amorphous SiO2 with 4.1 OH per nm², tetrakis(dimethylamido)hafnium adsorbed on a full inhibitor layer of HCOOH (bound by HCOOH + OH* → CHO2* + H2O; 4.1 per nm²), less one molecule per cell,, 1.45 nm² cell by transition-state theory on HSE06-D3(BJ)//r2SCAN+rVV10 (remark: not checked against measurements; one patch of a glass that a learned potential made; the slab has a lower form; with estimated vibrations) -> log10 of the molecular desorption rate constant in s⁻¹ at 150 °C 11.9
low-density a-InGaZnO4 (ρ = 5.53 g/cm³), O atom (bonded to 3 In; 3.11 Å from the defect) at an O vacancy (charge 0; the missing O was bonded to 2 In and 2 Ga; nearest metals Ga at 1.7 Å, In at 1.8 Å, In at 2.4 Å, Ga at 2.5 Å and In at 3.3 Å) by HSE06 on r2SCAN geometries (remark: such values missed their lab check; a learned potential made the glass) -> oxygen-17 quadrupolar coupling C_Q 4.82 MHz